Simulation summary

When a lone C ad-atom on Al(100) is calculated with r2SCAN+rVV10 (remark: this method missed its lab check on barriers), the ΔE_hop, easy direction is 0.916 eV.
When an O atom (bonded to 2 Ga and 2 Zn; to 1 Ga and 2 Zn without the defect; 2.87 Å from the defect) at an O vacancy with one H 2.9 Å away (charge -1; as H on metal; the missing O was bonded to 2 In and 2 Ga; the metals nearest to the vacant site are Zn at 0.9 Å, In at 2.2 Å, In at 2.4 Å, Ga at 2.6 Å and Zn at 3.4 Å) in non-crystalline In–Ga–Zn oxide with [In]:[Ga]:[Zn] = 2:3:1 is calculated with r2SCAN (remark: not checked against measurements; a learned potential made the glass; metals trap two of the electrons, and in HSE06 such forms are almost never as stable as charge +1; without the cell's charged background, about 0.2 eV higher per unit of positive charge; with the core hole its sign may differ), the initial-state O 1s core-level binding energy shift relative to the O average in the defect-free film is -0.27 eV and the defect-induced initial-state shift in the O 1s binding energy of the same atom is 0.17 eV.
We ran ωB97X-D3(BJ) on gaseous Pt(OH)(Me-amd) (name: (N,N'-dimethylacetamidinato)(hydroxo)platinum) and found that its zero-point energy EZP is 3.984 eV.
We ran PBEsol on HSE06 geometries on Si on Ge's site next to a vacancy of O in rutile GeO2 (P42/mnm) (charge +1, spin 1/2, about C2v symmetry, nucleus: Si with 5 O at 1.67 to 1.76 Å, part of the defect, 3.76 Å from the atom with the most spin) (remark: this charge is never the stable one; the isotropic part lacks core polarization) and found that its isotropic part of the ²⁹Si hyperfine tensor is -8.07 MHz and its silicon-29 dipolar hyperfine coupling constant (A∥ − A_iso)/2 is -1.04 MHz.
We ran HSE06 on r2SCAN geometries on a Ga atom (bonded to 4 O; 3.74 Å from the defect) at interstitial H (charge -1; as H on metal; nearest metals Zn at 1.7 Å, Ga at 1.7 Å, Ga at 2.6 Å, Ga at 2.6 Å and Ga at 3.3 Å) in amorphous gallium zinc oxide with an atomic Ga:Zn ratio of 5:1 (remark: such values missed their lab check; a learned potential made the glass; usually not the lowest form at this charge) and found that its ⁷¹Ga NMR quadrupolar coupling parameter C_Q is 32.3 MHz.
We ran PBE0-D3(BJ) on r2SCAN+rVV10 geometries on the reaction Si-C + CH3OH → Si-OCH3 + H-C of one molecule with one Si-C bond in amorphous SiOCN with 11% H (modelled as Si40O40N18C10H14) (at one 1.86 Å bond picked as typical, with the attacked Si bonded to 2 O, 1 N and 1 C, and the leaving C to 2 H and 2 Si at angles of 109°, 110° and 112° to the bond) (remark: the glass is a bond-switching model) and found that its calculated Eg(Γ) before the molecule arrives is 6.46 eV, its calculated HOMO–LUMO gap of the reactant-complex cell at Γ is 6.43 eV, its calculated band gap Eg at Γ for the transition structure is 6.25 eV and its calculated Γ-point band gap of the product supercell is 6.37 eV.
When the product complex of the gas-phase protolysis Hf(N(CH3)2)3Cp + N2H4 → Hf(N(CH3)2)2(NH2NH)Cp + HN(CH3)2 (multiplicity: singlet) is calculated with ωB97X-D3(BJ), the ΔS with respect to the free reactants at 298 K and 1 bar is -199.9 J/(mol K) and the net charge of the first reactant fragment from Hirshfeld population analysis is -0.02 e.
We ran RPBE//r2SCAN+rVV10 on the reaction CH3* + H* → CH4(g) (recombinative desorption) at facing atoms of two dimer rows (Si-CH3 and Ge-H) on otherwise clean Si(001)-2×1 (2.36 nm² cell) (remark: r2SCAN+rVV10 missed its lab check on barriers; a bare dimer is flat rather than buckled in some state; a spin crossing wasn't calculated) and found that its barrier height ΔE‡ is 2.51 eV.
We ran HSE06 on a Hᵢ-V(O) pair in θ-Al₂O₃ (charge 0, spin 1/2, on the O site with 3 Al at a mean 1.79 Å, about Cs symmetry, nucleus: O with 3 Al at 1.76 to 1.87 Å, 3.07 Å from the atom with the most spin) (remark: this charge is never the stable one) and found that its oxygen-17 hyperfine interaction tensor eigenvalue closest to zero is -12.4 MHz, its ¹⁷O HFC principal value Aii (second largest in magnitude) is -12.5 MHz, its ¹⁷O principal hyperfine coupling constant (largest in magnitude) is -19.2 MHz and its core contribution to the ¹⁷O Fermi contact term is 1.42 MHz.
We ran r2SCAN on the 7 In atoms in amorphous In-Ga-Zn oxide (In:Ga:Zn = 1:3:6) (defect-free, quenched sample 6) (remark: not checked against measurements; a learned potential made the glass) and found that its standard deviation of per-atom In 1s binding-energy shifts in the initial-state approximation is 0.26 eV, its minimum initial-state In 1s binding energy shift relative to the mean is -0.30 eV and its maximum ΔEB(In 1s) (initial-state, relative to the atoms' mean) is 0.45 eV.
We ran r2SCAN on an interfacial Ge dangling bond (Si₂Ge back-bonds) at SiO₂ on unstrained Si₀.₇₅Ge₀.₂₅(001) (0.9 Å into the Si0.75Ge0.25 from interface 1, total charge 0, reaction: Ge• + HF → Ge-F + H) (remark: one path at one site in one model; the released atom ends up bonded, not free; the products have a lower arrangement; only H's modes are counted; not checked against measurements) and found that its forward-barrier shift from zero-point motion with hydrogen is -0.212 eV, its ΔZPE of the forward barrier for D is -0.150 eV, its ZPE correction to the reverse activation energy (H) is -0.096 eV, its change in reverse barrier height due to zero-point energy, D case is -0.068 eV, its zero-point energy of the products minus that of the reactants, with hydrogen is -0.116 eV and its ZPE correction to ΔE_rxn with D in place of H is -0.082 eV.
We ran r2SCAN on Ti (P6₃/mmc) (remark: not checked against measurements) and found that its bulk ballistic conductance per unit area along [11̄00] at 300 K is 0.595 ×10¹⁵ S/m².